Computed values

When a (0 1 0)-oriented La2SnO5 surface [Pbam] (9.7 Å film) is calculated with PBEsol, the surface energy per unit area is 1.25 J m-2.
We ran PET-OMat-S (machine-learned potential) on the (111) surface of CuSn2 [Fm-3m] (18.5 Å film) and found that its surface energy per unit area is 0.45 J m-2.
We ran r2SCAN on a (1 0 0)-oriented Zr3SiO surface [Cmcm] (7.0 Å film) and found that its surface energy per unit area is 2.03 J m-2.
We ran PET-OMAD-S (machine-learned potential) on a (11-20)-oriented diyttrium carbide electride surface [R-3m] (5.3 Å film) and found that its surface energy per unit area is 1.23 J m-2.
When a (0 1 0)-oriented YGe2NbO6 surface [Amm2] (9.3 Å film) is calculated with PBEsol, the surface energy per unit area is 0.60 J m-2.
We ran PBEsol on a (1 1 0)-oriented MnCu2Ga surface [Fm-3m] (8.3 Å film) and found that its surface energy per unit area is 1.57 J m-2.
When a (0 1 0)-oriented YWO4 surface [C2/c] (10.9 Å film) is calculated with PBEsol, the surface energy per unit area is 0.82 J m-2.
We ran r2SCAN on a (11-20)-oriented HfTa2NbC4 surface [R3m] (4.8 Å film) and found that its surface energy per unit area is 3.68 J m-2.
When the (100) surface of MgNi2P2 [I4/mmm] (5.7 Å film) is calculated with PBEsol, the surface energy per unit area is 1.22 J m-2.
When a (1 1 0)-oriented CaY2Cu surface [P4/mmm] (12.4 Å film) is calculated with r2SCAN+SOC (remark: doubtful: it includes the strain energy of another functional's geometry), the surface energy per unit area is 0.81 J m-2.
When the (001) surface of V [Im-3m] (8.9 Å film) is calculated with r2SCAN+rVV10 (remark: doubtful: it includes the strain energy of another functional's geometry), the surface energy per unit area is 2.83 J m-2. In experiments on V (bcc, Im-3m), the mean surface energy is 2.5 J/m².
When a (1 0 0)-oriented Co3Pt3Ni2 surface [Immm] (9.1 Å film) is calculated with r2SCAN, the surface energy per unit area is 2.24 J m-2.
When a (11-20)-oriented Co3Pd2Ni3 surface [R3m] (3.8 Å film) is calculated with EAM (force field), the surface energy per unit area is 1.98 J m-2.
We ran LDA on a (0 0 1)-oriented IrAg2Zn8 surface [Immm] (11.4 Å film) (remark: doubtful: it includes the strain energy of another functional's geometry) and found that its surface energy per unit area is 1.57 J m-2.
We ran PBEsol on a (10-11)-oriented hexagonal zirconium monoxide surface [P-62m] (10.4 Å film) and found that its surface energy per unit area is 1.72 J m-2.
When the (010) surface of LaO2 [Amm2] (3.7 Å film) is calculated with r2SCAN, the surface energy per unit area is 0.84 J m-2.
We ran PBEsol on a (11-20)-oriented BaMg2Zn2Ge2 surface [R-3m] (6.7 Å film) and found that its surface energy per unit area is 0.64 J m-2.
When a (11-20)-oriented SrMg2Pt surface [R3m] (13.8 Å film) is calculated with HISS (remark: doubtful: it includes the strain energy of another functional's geometry), the surface energy per unit area is 0.72 J m-2.
When a (0 1 0)-oriented Ba3Cu2O5 surface [Immm] (6.1 Å film) is calculated with WC (remark: doubtful: it includes the strain energy of another functional's geometry), the surface energy per unit area is 0.91 J m-2.
We ran rev-vdW-DF2 on a (1 0 0)-oriented Y2Au2Bi surface [P4/mbm] (3.9 Å film) (remark: doubtful: it includes the strain energy of another functional's geometry) and found that its surface energy per unit area is 1.04 J m-2.
When a (0 1 0)-oriented Hf6CN5 surface [Cmmm] (20.4 Å film) is calculated with PBEsol, the surface energy per unit area is 1.54 J m-2.
We ran PET-OMAD-S (machine-learned potential) on the (100) surface of Nb2Te3 [C2/m] (18.6 Å film) and found that its surface energy per unit area is 0.15 J m-2.
We ran PBEsol+D3(BJ) on the (10-10) surface of CdHgS2 [R-3m] (5.9 Å film) (remark: doubtful: it includes the strain energy of another functional's geometry) and found that its surface energy per unit area is 0.49 J m-2.
When the (110) surface of Cd3HgSe4 [Pmc21] (11.3 Å film) is calculated with r2SCAN+D3(BJ)-ATM+SOC (remark: doubtful: it includes the strain energy of another functional's geometry), the surface energy per unit area is 0.36 J m-2.
When a (1 0 0)-oriented Pd3Sn surface [I4/mmm] (6.1 Å film) is calculated with HSEsol (remark: doubtful: it includes the strain energy of another functional's geometry), the surface energy per unit area is 1.56 J m-2.
We ran PET-MAD-S 1.6 (machine-learned potential) on a (11-20)-oriented Ba2CaAu surface [R3m] (8.9 Å film) and found that its surface energy per unit area is 0.43 J m-2.
We ran r2SCAN on a (1 0 0)-oriented Au8Zn2Sn surface [C2/m] (21.2 Å film) and found that its surface energy per unit area is 0.90 J m-2.
When a (11-20)-oriented YAgSe2 surface [P-3m1] (12.1 Å film) is calculated with r2SCAN+SOC (remark: doubtful: it includes the strain energy of another functional's geometry), the surface energy per unit area is 0.66 J m-2.
We ran HSE06 on a (1 0 0)-oriented Cd2Zn3S4Se surface [Imm2] (7.9 Å film) and found that its surface energy per unit area is 0.39 J m-2.
When a (11-20)-oriented Y2CS surface [P63/mmc] (7.3 Å film) is calculated with LDA (remark: doubtful: it includes the strain energy of another functional's geometry), the surface energy per unit area is 1.62 J m-2.
When a (11-20)-oriented Ba2PI surface [R-3m] (9.4 Å film) is calculated with PBEsol, the surface energy per unit area is 0.54 J m-2.
When a (1 1 0)-oriented RuRh2Pt surface [P4mm] (3.8 Å film) is calculated with PBEsol, the surface energy per unit area is 2.75 J m-2.